| Compound | Space group | System | Theory | Remark | Result |
|---|---|---|---|---|---|
| CdSiP2 | I-42d | Na substituting for Cd, 1 in 8 | r2SCAN | - | a 5.738 angstrom; cell length c 10.41 angstrom; average bond length at the dopant site (4 nearest neighbors) 2.667 angstrom; relative change in mean atomic volume 0.851 % |
| TiS3 | #11 | Lu_Ti center, 1/8 substitution | r2SCAN+D3(BJ) | - | a 5.011 angstrom; cell length b 3.423 angstrom; cell length c 8.895 angstrom; average bond length at the dopant site (8 nearest neighbors) 2.691 angstrom; relative change in mean atomic volume 2.807 % |
| AlP | #136 | - | r2SCAN | - | volume 21.5 Å³ per atom |
| HfTa2Mn3 (110) surface | #123 | film thickness 8.6 Å | r2SCAN+rVV10 | doubtful | DOS near E_F (about ±0.2 eV) 0.706 states/eV per atom |
| Sr2AgCu3Sb4 | #115 | V_Sr^0 center, calculated in a cell of 40 atoms | HSE06 | - | DOS near E_F (about ±0.4 eV) 0.296 states/eV per atom |
| Co2Ge3O8 (110) surface | #12 | film thickness 14.7 Å | HSE12s | - | maximum spin magnetic moment on a single atom 2.713 μB |
| SrRhPF | #129 | Ga_Rh center, 1/8 substitution | PBEsol | - | energy of substitution 1.59 eV |
| laitakarite (Bi4Se3) | - | In_Bi center (6-fold site), 1/16 substitution | HSE12s | - | calculated energy of the lowest unoccupied state relative to the highest occupied state 0.000 eV |
| Pb3Sn2SeTe4 (100) surface | #44 | film thickness 6.7 Å | MACE-MPA-0 (machine-learned potential) | - | E_surf 0.36 J m⁻² |
| CuInGa3 | #11 | - | PBEsol | - | E_f -0.03 eV per atom |
| AcCuTeO6 | P312 | (11-20) surface, 7.8 Å film | HSE06 | - | calculated band gap 0.00 eV |
| Pb4Sn4Se2Te5S | #12 | - | PET-OMAD-S (machine-learned potential) | - | volume 30.1 Å³ per atom |
| CrCo3 (0001) surface | #194 | film thickness 5.9 Å | PBEsol | doubtful | net magnetic moment μ 0.35 μ_B/atom |
| RhPt4 | R-3m | Ir substituting for Pt (next to 12 Pt), 1 in 28 | BLYP | - | DOS near E_F (about ±0.4 eV) 1.554 states/eV per atom |
| BaMgAuAg | #160 | - | PET-MAD-S 1.6 (machine-learned potential) | without LO-TO splitting | maximum zone-center phonon frequency (no LO-TO splitting) 237 1/cm |
| D019 Ti3Al | - | Au_Al center, 1/6 substitution | r2SCAN | - | energy of substitution 0.45 eV |
| TaAu2Cu (110) surface | #99 | film thickness 4.1 Å | MS-PBEl | - | DOS near E_F (about ±0.2 eV) 0.795 states/eV per atom |
| CaOBr | #12 | 2D slab, number of layers: 2 | rVV10 | - | electron affinity χ 5.04 eV |
| Hf4C2AsTe | #187 | - | PBEsol | - | DOS near E_F (about ±0.2 eV) 0.296 states/eV per atom; isotropic shear modulus μ (Hill approximation) 113.0 GPa; E_Hill 277.3 GPa; second-order elastic constant C11 285.5 GPa; second-order elastic constant C12 90.94 GPa; second-order elastic constant C13 114.6 GPa |
| In2Ga2As3Sb | Pmm2 | neutral Sb-on-Ga antisite (next to 2 As and 2 Sb), 32-atom cell, from the pure elements | rVV10 | doubtful: it includes the strain energy of another functional's geometry | formation energy 1.76 eV |
| NbGeAs | P4/nmm | - | MS0 | - | DOS near E_F (about ±0.2 eV) 0.283 states/eV per atom |
| Ni9In2Sb | #123 | In_Ni^0 center (site 4 of 4), 48 atoms per supercell, pure elements as reference | SevenNet-0 (machine-learned potential) | - | formation energy 0.60 eV |
| NiZr | #139 | - | PBEsol | - | DOS near E_F (about ±0.4 eV) 1.074 states/eV per atom |
| In7P2As2Sb3 | #1 | V_In^0 center (site 1 of 7), 28 atoms per supercell, pure elements as reference | r2SCAN | - | formation energy 3.46 eV |
| W2IrRh | I4/mmm | - | PBEsol | - | lowest q = 0 optical phonon frequency ν_opt (minus sign if imaginary) 131.0 1/cm |
| Fe7Co2PtNi4 | #10 | Pd_Co center, 1/4 substitution | PBEsol | - | energy of substitution -0.08 eV |
| PbTe2 | #58 | - | r2SCAN | - | calculated smallest direct gap 0.605 eV |
| VW3CN3 | P3m1 | - | SOGGA | - | DOS near E_F (about ±0.4 eV) 0.415 states/eV per atom |
| Co2WSi2 | #69 | - | r2SCAN | - | DOS near E_F (about ±0.4 eV) 0.653 states/eV per atom; isotropic shear modulus μ (Hill approximation) 97.45 GPa; E_Hill 258.3 GPa; Hill-averaged Poisson ratio 0.325; longitudinal sound speed in the polycrystalline material 6.192 km/s; transverse sound velocity v_t of the polycrystalline aggregate 3.152 km/s |
| Y2PdGa | #225 | Pd_Ga^0 center, 32 atoms per supercell, pure elements as reference | PBEsol | - | formation energy -0.70 eV |
| HgInTeI | #156 | - | RS-DDH | - | calculated band gap 1.52 eV |
| Sn2Si7C (11-20) surface | #160 | film thickness 3.8 Å | r2SCAN | - | ⟨d_NN⟩ 2.215 angstrom; film thickness (nucleus to nucleus) 2.856 angstrom; shortest interatomic distance 1.773 angstrom |